Simulation summary

aluminium phosphate (AlPO4) in P3121, #152, cell parameters taken from FePO4 / PBE / average nearest-neighbor distance ⟨d_NN⟩: 1.580 Å / avg. NN distance at the Al site (4 neighbors): 1.762 Å
Si2CGe in Pmn21, +1.5% biaxial strain in the (001) plane, other dimensions held / PBEsol / average nearest-neighbor distance ⟨d_NN⟩: 2.034 Å / minimum first-shell distance around C: 1.929 Å / distance from carbon to the furthest atom in its first coordination sphere: 2.007 Å
NaLiHg in P-6m2, #187, cell parameters taken from NaAuHg / PBE / average nearest-neighbor distance ⟨d_NN⟩: 2.987 Å / avg. NN distance at the Li site (3 neighbors): 2.837 Å
dimolybdenum nitride (Mo2N) in R-3m, #166, uniaxial [0001] strain of +1.5%, laterally clamped / PBEsol / average nearest-neighbor distance ⟨d_NN⟩: 2.137 Å / minimum first-shell distance around Mo: 2.137 Å / distance from molybdenum to the furthest atom in its first coordination sphere: 2.137 Å
BaCuF4 in Cmc21, #36, (001) biaxial strain, ε_∥ = +3%, ε_⊥ = 0 / PBE / average nearest-neighbor distance ⟨d_NN⟩: 2.148 Å / minimum first-shell distance around Cu: 1.993 Å / distance from copper to the furthest atom in its first coordination sphere: 2.216 Å
ordered Hf0.75Ti0.25SeTe, freestanding sheet / PBE / average nearest-neighbor distance ⟨d_NN⟩: 2.702 Å / distance between the outermost atomic planes: 3.394 Å / a: 7.637 Å / avg. NN distance at the Ti site (6 neighbors): 2.713 Å
ordered K0.5Li0.5BiO3 in R3m, #160, cell parameters taken from KLiNb2O6 / r2SCAN / average nearest-neighbor distance ⟨d_NN⟩: 2.137 Å / avg. NN distance at the Bi site (3 neighbors): 2.111 Å
BaSrHf2O6 in P4/mmm, +1.6% biaxial strain in the (001) plane, other dimensions held / PBE / average nearest-neighbor distance ⟨d_NN⟩: 2.267 Å / minimum first-shell distance around Hf: 2.057 Å / distance from hafnium to the furthest atom in its first coordination sphere: 2.116 Å
ReSeTe in P3m1, on the lattice of WSeTe / PBE+D3(BJ) / average nearest-neighbor distance ⟨d_NN⟩: 2.597 Å / avg. NN distance at the Re site (6 neighbors): 2.617 Å
indium monotelluride (InTe), freestanding sheet, cell parameters taken from InSe / PBEsol / average nearest-neighbor distance ⟨d_NN⟩: 2.762 Å / distance between the outermost atomic planes: 5.848 Å / avg. NN distance at the Te site (3 neighbors): 2.778 Å
CaPd5 in P6/mmm, #191, applied [11-20]–[0001] shear of +1.5% / PBEsol / average nearest-neighbor distance ⟨d_NN⟩: 2.703 Å / minimum first-shell distance around Pd: 2.628 Å / distance from palladium to the furthest atom in its first coordination sphere: 2.682 Å
La2AlAs3 in P-6m2, #187, cell parameters taken from Y2AlAs3 / PBEsol / average nearest-neighbor distance ⟨d_NN⟩: 2.782 Å / avg. NN distance at the La site (6 neighbors): 2.920 Å
NiAgPt2 in P4/mmm, #123, cell parameters taken from NiAgCu2 / PBE / average nearest-neighbor distance ⟨d_NN⟩: 2.634 Å / avg. NN distance at the Pt site (12 neighbors): 2.648 Å
Mg2Zn2Si4P3N5 in P1, +2% uniaxial strain along [100], other dimensions held / PBE / average nearest-neighbor distance ⟨d_NN⟩: 1.955 Å / minimum first-shell distance around P: 2.228 Å / distance from phosphorus to the furthest atom in its first coordination sphere: 2.417 Å
CuZr in Cm, #8, (100) biaxial strain, ε_∥ = +2%, ε_⊥ = 0 / PBE / average nearest-neighbor distance ⟨d_NN⟩: 2.698 Å / minimum first-shell distance around Zr: 2.770 Å / distance from zirconium to the furthest atom in its first coordination sphere: 3.441 Å
MoAg in Cmmm, #65, uniaxial [100] strain of +2.4%, laterally clamped / PBEsol / average nearest-neighbor distance ⟨d_NN⟩: 2.659 Å / minimum first-shell distance around Ag: 2.659 Å / distance from silver to the furthest atom in its first coordination sphere: 3.492 Å
WTi3Se4Te4 in P3m1, #156, cell parameters taken from WMo3Se4Te4 / rVV10 / average nearest-neighbor distance ⟨d_NN⟩: 2.657 Å / avg. NN distance at the Ti site (6 neighbors): 2.708 Å
CaScBiTe2Se2 in P2/m, on the lattice of CaYScTe2Se2 / PBEsol / average nearest-neighbor distance ⟨d_NN⟩: 2.795 Å / avg. NN distance at the Bi site (6 neighbors): 2.973 Å
Cd3GaN in Pm-3m, on the lattice of Zn3GaN / PBEsol / average nearest-neighbor distance ⟨d_NN⟩: 2.232 Å / avg. NN distance at the Cd site (2 neighbors): 2.062 Å
hexagonal-diamond Ge in P63/mmc, +1.2% shear strain between [11-20] and [0001] / PBE / average nearest-neighbor distance ⟨d_NN⟩: 2.490 Å / minimum first-shell distance around Ge: 2.490 Å / distance from germanium to the furthest atom in its first coordination sphere: 2.508 Å
Cd3S2Te in C2/m, #12, applied [010]–[100] shear of +2.25% / PBEsol / average nearest-neighbor distance ⟨d_NN⟩: 2.689 Å / minimum first-shell distance around S: 2.631 Å / distance from sulfur to the furthest atom in its first coordination sphere: 2.923 Å
MoTe2, sheet, -3% biaxial strain in its plane / PBEsol / average nearest-neighbor distance ⟨d_NN⟩: 2.699 Å / distance between the outermost atomic planes: 4.171 Å / minimum first-shell distance around Te: 2.669 Å / distance from tellurium to the furthest atom in its first coordination sphere: 2.764 Å
Mn3PtN in P-4m2, -3.6% biaxial strain in the (001) plane, other dimensions held / PBEsol / average nearest-neighbor distance ⟨d_NN⟩: 2.013 Å / minimum first-shell distance around N: 1.860 Å / distance from nitrogen to the furthest atom in its first coordination sphere: 1.907 Å
cubic perovskite SrNbO3 in Pm-3m, #221, uniaxial [110] strain of -1.5%, laterally clamped / PBE / average nearest-neighbor distance ⟨d_NN⟩: 2.182 Å / minimum first-shell distance around O: 2.016 Å / distance from oxygen to the furthest atom in its first coordination sphere: 2.031 Å
HfZr5N6 in C2/m, +1.5% shear strain between [010] and [001] / PBEsol / average nearest-neighbor distance ⟨d_NN⟩: 2.250 Å / minimum first-shell distance around Zr: 2.260 Å / distance from zirconium to the furthest atom in its first coordination sphere: 2.316 Å
TiWO5 in I4mm, #107, cell parameters taken from SnWO5 / r2SCAN / average nearest-neighbor distance ⟨d_NN⟩: 1.882 Å / avg. NN distance at the Ti site (5 neighbors): 1.947 Å
GeSi2N4 in Cc, #9, (010) biaxial strain, ε_∥ = +1%, ε_⊥ = 0 / PBE / average nearest-neighbor distance ⟨d_NN⟩: 1.779 Å / minimum first-shell distance around Ge: 1.854 Å / distance from germanium to the furthest atom in its first coordination sphere: 1.882 Å
InGa3N3Sb in P3m1, #156, (0001) biaxial strain, ε_∥ = -1.5%, ε_⊥ = 0 / rev-vdW-DF2 / average nearest-neighbor distance ⟨d_NN⟩: 2.072 Å / minimum first-shell distance around In: 2.238 Å / distance from indium to the furthest atom in its first coordination sphere: 2.238 Å
GeI2 in P42/mnm, on the lattice of SnI2 / PBE / average nearest-neighbor distance ⟨d_NN⟩: 3.122 Å / avg. NN distance at the Ge site (6 neighbors): 3.194 Å
ordered Sn0.5Ge0.25Si0.25 in R3m, #160, uniaxial [0001] strain of -3%, laterally clamped / LDA / average nearest-neighbor distance ⟨d_NN⟩: 2.529 Å / minimum first-shell distance around Ge: 2.506 Å / distance from germanium to the furthest atom in its first coordination sphere: 2.578 Å
Na2OsO4 in P-62m, #189, (0001) biaxial strain, ε_∥ = -3.6%, ε_⊥ = 0 / PBE / average nearest-neighbor distance ⟨d_NN⟩: 2.020 Å / minimum first-shell distance around Na: 2.231 Å / distance from sodium to the furthest atom in its first coordination sphere: 2.724 Å
Ta2NbSi6 in C222, #21, (001) biaxial strain, ε_∥ = +2.4%, ε_⊥ = 0 / PBE / average nearest-neighbor distance ⟨d_NN⟩: 2.600 Å / minimum first-shell distance around Nb: 2.634 Å / distance from niobium to the furthest atom in its first coordination sphere: 2.911 Å